Computed values

Crystal & Space group & Functional & Result \\
\hline
Cs3LaI6 & P42/m & r2SCAN and r2SCAN+rVV10 & max. polar LO freq. 156 1/cm \\
I-copper tungsten sulfide & - & r2SCAN+rVV10 & pressure coefficient dω/dp of the highest optical phonon 2.6 cm-1/GPa; −d ln ω$_{max}$/d ln V 0.14; γ$_{min}$ for phonon modes with ω ≥ 50 cm-1 -0.2; bulk modulus 25 GPa \\
wurtz-kesterite Ag$_{2}$FeSiS$_{4}$ & - & DFT (r2SCAN) & shortest Si–S bond length 2.13 angstrom; shortest Fe–S bond length 2.31 angstrom; shortest Ag–S bond length 2.52 angstrom \\
CsC3N3Se3 & C2/c & r2SCAN+rVV10 & vibrational free energy at 50 K 74 meV per atom; vibrational free energy at 100 K 68 meV per atom; vibrational free energy at 200 K 46 meV per atom; vibrational free energy at 298 K 15 meV per atom; vibrational free energy at 600 K -115 meV per atom; vibrational free energy at 1000 K -342 meV per atom \\